r2SCAN on HSE06 geometries predicts that the complex formed by N incorporated on the O sublattice and N incorporated on the O sublattice in anatase TiO₂ (charge +1, spin 1/2, about Cs symmetry, nucleus: Ti with 4 O at 1.84 to 1.93 Å and 2 N at 1.90 to 2.23 Å, 2.23 Å from the atom with the most spin) (remark: this charge is never the stable one) has a net unpaired spin inside the atomic Voronoi polyhedron of 0.010 electrons.
r²SCAN predicts that the complex formed by N incorporated on the O sublattice and N incorporated on the O sublattice in ferroelectric orthorhombic HfO₂ (charge +4, at a 4-fold site of O, C1 symmetry, local vibrational mode: the only one, mainly a stretch of N-N) has a mode kinetic energy fraction on the second of the defect's two N atoms of 0.51 and a kinetic energy distribution (KED) fraction for one of the two N atoms in the defect of 0.49.
harmonic transition-state theory on optB88-vdW//rev-vdW-DF2 gives the reaction SiHCl3* → SiCl3* + H* on Si-terminated tetragonal MoSi2(112) precovered with 6.5 Br per nm² (1.24 nm² cell) (remark: the same calculation in rev-vdW-DF2 missed its lab check on clean surfaces' barriers; the surface itself rearranges; the layer rearranges into a lower form than its reference; the layer has a lower arrangement that the search missed; counts from the reactant's rearranged layer; the top may be too high, as its layer is in a higher form than the reactant's; may be too fast, as any rise to the separated fragments isn't counted) a log10 k_fwd (s⁻¹) at 200 °C of -5.1, a log10 k_fwd (s⁻¹) at 300 °C of -2.1 and a log10 k_fwd (s⁻¹) at 400 °C of 0.0.
ωB97M-V/SMD//B3LYP-D4 predicts that the second intermediate in the aqueous cleavage of the Ti-O bond of Ti(OH)3-OSi(OH)3 (a cluster model of a silicate of Ti) by HCl (3 further explicit waters, etchant at 1 mol/L, its parts already together, a path on which the metal first binds the new group; at this point: with the bond whole and a new group other than water on the metal) has a bond order (Wiberg) of the Ti–O linkage to the departing fragment of 0.11.
r²SCAN predicts that a Zn atom (bonded to 4 O; 3.63 Å from the defect) at an O vacancy (charge +2; the missing O was bonded to 3 In and 1 Zn; nearest metals Zn at 2.0 Å, In at 2.2 Å, In at 2.6 Å, Zn at 2.8 Å and In at 3.2 Å) in amorphous indium gallium zinc oxide with an atomic ratio of In:Ga:Zn = 2:1:2 (remark: not checked against measurements; a learned potential made the glass; without the cell's charged background, about 0.2 eV higher per unit of positive charge; with the core hole its sign may differ) has a Zn 1s binding energy shift in the initial-state approximation, relative to the Zn mean in the pristine film of -0.15 eV and an initial-state zinc 1s core-electron binding energy minus that of the same atom without the defect of -0.12 eV.
r2SCAN molecular dynamics predicts that one impact of a neutral 35 eV Ar atom on adsorbate-free Si₀.₅Ge₀.₅(100) with p(2×2) dimer buckling (normal impact, 0.1 Å off the highest Si site, straight-line path 0.10 Å from an Si 0.9 Å beneath the top and 1.97 Å from an Ge 3.1 Å beneath the top, slab temperature 0 K, depth zero at the host's top atom, positive beneath and negative above it) (remark: the slab is thin for this impact; one trajectory, not a mean) has a projectile depth after 38.6 fs of 0.05 angstrom, a projectile depth after 62.6 fs of 0.08 angstrom, a projectile depth after 111.4 fs of -0.41 angstrom, a projectile depth after 156.4 fs of -1.19 angstrom, a projectile depth after 204.4 fs of -2.32 angstrom and a projectile depth after 246.4 fs of -3.45 angstrom.
r²SCAN predicts that a Zn atom (bonded to 4 O; to 5 O without the defect; 3.57 Å from the defect) at an O vacancy (charge 0; the missing O was bonded to 3 In and 1 Zn; nearest metals Zn at 1.9 Å, In at 1.9 Å, In at 2.1 Å, In at 2.3 Å and Ga at 3.3 Å) in amorphous indium gallium zinc oxide with an atomic ratio of In:Ga:Zn = 2:1:3 (remark: such values missed their lab check; a learned potential made the glass) has a zinc-67 quadrupolar coupling C_Q of 12.3 MHz and an EFG asymmetry parameter η of 0.46.
r2SCAN ΔSCF on r2SCAN+rVV10 geometries predicts that a Zr atom (in a molecule with no bond to the surface; bonded to 4 N) of intact adsorbed Zr(NMe2)4 on (101) face of alpha-cristobalite SiO₂ with 2.4 O-bound trimethylsilyl groups and 2.4 OH groups per square nanometre (areal coverage of 0.61 per square nanometer) (remark: its lab check passed, but had no case like this; one of several forms of this termination; its calibration, in a metal, may not carry over; less sure for a transition metal in a compound) has a binding energy Eb of the zirconium 3d5/2 level with respect to the vacuum level of the surface without adsorbates (calibrated to one measured line) of 184.58 eV.
harmonic transition-state theory on rev-vdW-DF2 predicts that the reaction Mo(CH2CHCH2)Cp(CO)2* → MoCp(CO)2* + CH2CHCH2* on Mo(110) precovered with 9.1 NH per nm² (A = 1.75 nm²) (remark: this method missed its lab check on clean surfaces' barriers; the layer has a lower arrangement that the search missed; the layer rearranges into a higher form than its reference, and a lower one may exist; the barrier may be far too high, as the top wasn't joined to the reactant; no saddle, as the path falls straight to the products; may be too fast, as any rise to the separated fragments isn't counted) has a log10 k_fwd (s⁻¹) at 200 °C of 10.3, a log10 k_fwd (s⁻¹) at 300 °C of 10.8, a log10 k_fwd (s⁻¹) at 400 °C of 11.1 and a log10 of the reactive sticking coefficient at 300 °C, neglecting site blocking by the layer of 0.0.
PBE0-D3(BJ)//ωB97X-D3(BJ) predicts that the gas-phase ligand exchange Ru(acac)2(CO)2 + AlCl3 → Ru(acac)Cl(CO)2 + Al(acac)Cl2 (acac: acetylacetonate) (remark: not checked against measurements) has an enthalpy of the singlet transition state for step 2 of 2 relative to the separated reactants at 298 K of -126.2 kJ mol⁻¹.
optB88-vdW on rev-vdW-DF2 geometries gives an ordered monolayer of C6H6O (R-OH → RO* + ½ H2, R = phenyl) on (111) face of bare nickel (packing density 3.85 molecules/nm², 2 per supercell) (remark: not checked against measurements; noisy by about 0.05 eV) a Φ_bare of 5.38 eV.
r²SCAN gives interstitial Ga atom in the vicinity of the a-Al₂O₃/a-InGaZn₄O₇ interface (0.2 Å into the amorphous Al2O3 from interface 1, bonded to 4 O at charge +3, bonded to 3 O + 2 Zn at charge +1, Fermi level at the VBM of amorphous InGaZn4O7, against α-Ga) (remark: one site in one model; not checked against measurements) a formation energy for a defect charge of +2 of -2.00 eV and a formation energy for a defect charge of +1 of -0.81 eV.